Q: What does SevenNet-0 (machine-learned potential) give for InTi₄SiC₂ (space group P6̄m2)?
A: The enthalpy of formation is -0.80 eV atom⁻¹.

Task: estimate the PBEsol+DMFT result for the (100) face of Ga₂Ti₂Y (space group I4/mmm) (t_film = 4.0 Å).
Answer: computed band gap 0.00 eV